Computed values

According to HSE06 on r2SCAN geometries, an O atom (neighbours Ga at 1.85 Å (which has 4 O), Zn at 1.90 Å (4 O), Zn at 1.94 Å (4 O); 2.35 Å from the defect) at interstitial H (charge 0; as H on metal; nearest metals Zn at 1.8 Å, Zn at 1.8 Å, In at 2.7 Å, Ga at 2.9 Å and In at 3.1 Å) in a-InGaZnO₄ (low density, 4.75 g/cc) (remark: a learned potential made the glass; the structure isn't a minimum in HSE06; this form is never the stable one in HSE06) has a s contribution to the local spin moment in the PAW sphere of 0.006 electrons and a p-orbital spin population in the atom's PAW sphere of 0.105 electrons. According to LAK on r2SCAN geometries, a Ga atom (neighbours O at 1.93, 1.96, 1.98 and 2.04 Å; nearest metal Ga at 2.81 Å; 1.82 Å from the defect) with the most spin in its sphere at an O vacancy (charge +1; the missing O was bonded to 1 In, 2 Ga and 1 Zn; nearest metals Ga at 1.8 Å, In at 2.3 Å, Zn at 2.7 Å, Ga at 2.8 Å and Zn at 3.2 Å) in non-crystalline In–Ga–Zn oxide with [In]:[Ga]:[Zn] = 1:4:1 (remark: a learned potential made the glass; this form is never the stable one in HSE06) has a s contribution to the local spin moment in the PAW sphere of 0.094 electrons, a p-orbital spin population in the atom's PAW sphere of 0.088 electrons and a net spin of d character in the atom's projector augmented-wave sphere of 0.010 electrons. At the LAK on r2SCAN geometries level, an In atom (neighbours O at 2.05, 2.09, 2.12, 2.32, 2.38 and 2.48 Å; nearest metal Zn at 3.13 Å; 4.02 Å from the defect) at an O vacancy (charge +1; the missing O was bonded to 1 In, 1 Ga and 2 Zn; nearest metals Ga at 1.8 Å, In at 2.0 Å, Zn at 2.6 Å, Zn at 2.8 Å and Zn at 2.9 Å) in non-crystalline In–Ga–Zn oxide with [In]:[Ga]:[Zn] = 3:1:2 (remark: a learned potential made the glass; the structure isn't a minimum in HSE06; this form is never the stable one in HSE06) shows a s contribution to the local spin moment in the PAW sphere of 0.003 electrons, a p-orbital spin population in the atom's PAW sphere of 0.003 electrons and a net spin of d character in the atom's projector augmented-wave sphere of 0.002 electrons. At the LAK on r2SCAN geometries level, an In atom (neighbours O at 2.09, 2.10, 2.12, 2.20 and 2.33 Å; nearest metal Zn at 2.90 Å; 4.74 Å from the defect) at an O vacancy (charge +1; the missing O was bonded to 2 Ga and 1 Zn; nearest metals Ga at 1.6 Å, Zn at 1.9 Å, Ga at 2.5 Å, Ga at 3.0 Å and In at 3.5 Å) in non-crystalline In–Ga–Zn oxide with [In]:[Ga]:[Zn] = 1:3:2 (remark: a learned potential made the glass; it may ionize in a larger cell; this form is never the stable one in HSE06) shows a s contribution to the local spin moment in the PAW sphere of 0.011 electrons, a p-orbital spin population in the atom's PAW sphere of 0.004 electrons and a net spin of d character in the atom's projector augmented-wave sphere of 0.001 electrons.